{"compound": "Zr2Fe3Pd", "space_group": "R-3m", "system": "(10-14) surface", "method": "r²SCAN", "surface energy γ [J m-2]": 2.26}
{"compound": "(101̄4)-oriented Al5 O12 Rh3 surface", "space_group": "R3", "method": "r²SCAN", "surface energy γ [J m-2]": 1.75}